Computed values

compound	space group	system	theory	remark	result	lab value
GeSiO4	C2/m, monoclinic	-	PBE+D3	doubtful: it includes the strain energy of another functional's geometry	ΔHf -2.09 eV per atom	-
B31 nickel monosilicide	-	-	PBE	doubtful: it includes the strain energy of another functional's geometry	ΔHf -0.47 eV per atom	formation enthalpy -85.3 kJ/mol (298 K)
zinc metagermanate ilmenite	-	In_Ge defect, 1 out of 8	PBEsol	-	net spin magnetic moment per cell 1 Bohr magnetons; largest atomic spin magnetic moment 0.053 Bohr magnetons	-
BiSb5Se9	-	sheet	PBEsol	-	conduction band minimum below the vacuum level 4.94 eV	-